Simulation summary

r2SCAN meta-GGA gives a (0001) film of RhPd (about 9 Å thick ({0001} on the underlying hexagonal axes), with Ni for the outermost Pd) a net spin moment of 1.0 μB/atom.
DFT (PBEsol) predicts that Mn3Fe4 in I4mm (remark: doubtful) has a net spin moment of 0.3 μB/atom.
DFT (PBEsol) gives the (100) surface of tetragonal FeCo5Ni2 in I4/mmm, No. 139 (5.2 Å thick layer) a net spin moment of 1.6 μB/atom.
HSE06 hybrid DFT gives monoclinic MoGe2O6 in C2/c, No. 15 a net spin moment of 0.2 μB/atom.
DFT (PBEsol) gives the (100) surface of cubic Rb2MnHgCl6 in Fm-3m, No. 225 (14.4 Å thick layer) (remark: not the ground state) a net spin moment of 0.5 μB/atom.
HSE06 hybrid DFT predicts that hexagonal Co3NiCu2 in P-6m2, No. 187 has a net spin moment of 1.1 μB/atom.
WC gives the (010) surface of monoclinic La3FeAu in C2/m, No. 12 (3.8 Å thick layer) a net spin moment of 0.0 μB/atom.
DFT (PBEsol) gives the (100) surface of tetragonal LaNi9In2 in P4/mbm, No. 127 (12.3 Å thick layer) a net spin moment of 0.2 μB/atom.
HSE12s gives the (001) surface of Rh2Ni3 in Immm (19.2 Å film) (remark: doubtful: the cells may be in different spin or electronic states, so their differences needn't come from the stated change) a net spin moment of 1.1 μB/atom.
r2SCAN+rVV10 predicts that a sheet of RhMnSe4 in P2/m (2 layers) has a net spin moment of 0.5 μB/atom.
optPBE-vdW gives PuSb2 in Cmce a net spin moment of 1.7 μB/atom.
HSE06 hybrid DFT gives the (100) surface of monoclinic Fe3Pt2Ni in C2/m, No. 12 (6.4 Å thick layer) a net spin moment of 1.9 μB/atom.
AM05 gives trirutile Cr2WO6 (remark: not the ground state) a net spin moment of 0.7 μB/atom.
DFT (PBEsol) predicts that the (110) surface of cubic ScIrCoSn in F-43m, No. 216 (8.9 Å thick layer) has a net spin moment of 0.0 μB/atom.
HSE06 hybrid DFT predicts that tetragonal vanadium dioxide in I41/amd, No. 141 has a net spin moment of 0.3 μB/atom.
r2SCAN+rVV10 gives the (110) surface of thortveitite-type cobalt pyroarsenate (5.0 Å thick layer) a net spin moment of 0.5 μB/atom.